Simulation summary

With DFT (LDA), we obtain for TiMn$_2$Ga (Fm-3m) (-1.2% biaxial strain in the (001) plane) (remark: doubtful) a DOS within ~0.2 eV of E$_F$ of 0.711 states/eV per atom, a mean Fermi velocity ⟨v$_F$⟩ of 1.637 10⁵ m/s, a spin polarization ratio near the Fermi energy of -78.09 % and a largest atomic spin magnetic moment of 1.790 Bohr magnetons.

With DFT (r2SCAN), we obtain for TiRhNiAl (F-43m) a DOS within ~0.2 eV of E$_F$ of 0.817 states/eV per atom, a mean Fermi velocity ⟨v$_F$⟩ of 2.958 10⁵ m/s, a polarization-averaged intraband plasma energy of 3.939 eV and a bulk resistivity × MFP, directional mean of 10.10 10⁻¹⁶ Ω m².

With TASK, we obtain for rock-salt gallium arsenide (Fm-3m) a DOS within ~0.2 eV of E$_F$ of 0.496 states/eV per atom and a mean Fermi velocity ⟨v$_F$⟩ of 9.134 10⁵ m/s.

With DFT (r2SCAN), we obtain for Ti$_3$NbRu$_4$ (Pmmm) a DOS within ~0.2 eV of E$_F$ of 0.390 states/eV per atom.